## KB2P2 (space group Pmc21)
DFT (r2SCAN) results
density: 2.00 g/cm^3
signed distance to the hull of all other phases (positive above): 224 meV/atom
cohesive energy: 4.27 eV/atom
density of states at the Fermi energy: 0.24 per eV per atom

## rhombohedral Cs4Na3Ac7O14 (space group R-3m)
DFT (r2SCAN) results
density: 6.98 g/cm^3
signed distance to the hull of all other phases (positive above): 34 meV/atom
cohesive energy: 5.24 eV/atom

## PbBrF (space group Pnma)
r²SCAN+rVV10 results
density: 7.41 g/cm^3
signed distance to the hull of all other phases (positive above): 22 meV/atom
cohesive energy: 3.68 eV/atom

## Fe2P-type Pt2Ge
DFT (r2SCAN) results
density: 16.55 g/cm^3
signed distance to the hull of all other phases (positive above): 68 meV/atom
cohesive energy: 5.44 eV/atom
density of states at the Fermi energy: 0.19 per eV per atom

## rhombohedral InF3 (space group R-3c)
r²SCAN+rVV10 results
density: 5.11 g/cm^3
signed distance to the hull of all other phases (positive above): 9 meV/atom
cohesive energy: 4.16 eV/atom
expt.: density = 4.39 g/cm³ (hexagonal, 298 K), cohesive energy = 4.31 eV per atom (heats of formation)

## anti-Ruddlesden-Popper Na4OI2
rev-vdW-DF2 results
density: 3.49 g/cm^3
signed distance to the hull of all other phases (positive above): -5 meV/atom

## hexagonal LaNiSiH (space group P-6m2)
DFT (r2SCAN) results
density: 6.14 g/cm^3
signed distance to the hull of all other phases (positive above): 183 meV/atom
cohesive energy: 4.49 eV/atom
density of states at the Fermi energy: 0.61 per eV per atom

## orthorhombic TaNbB4 (space group Pmmm)
DFT (r2SCAN) results
density: 9.57 g/cm^3
cohesive energy: 7.25 eV/atom
density of states at the Fermi energy: 0.328 per eV per atom

## monoclinic SnNbO3F (space group Cc)
r²SCAN+rVV10 results
density: 5.44 g/cm^3
signed distance to the hull of all other phases (positive above): 20 meV/atom
cohesive energy: 5.82 eV/atom

## GeNF (space group Pca21)
r²SCAN+D4 results
density: 4.66 g/cm^3
signed distance to the hull of all other phases (positive above): -12 meV/atom

## tetragonal LuPd2Au (space group I-4m2)
DFT (PBEsol) results
density: 14.34 g/cm^3
density of states at the Fermi energy: 0.30 per eV per atom

## Au3TaTe4 (space group P-43m)
DFT (PBEsol) results
density: 8.92 g/cm^3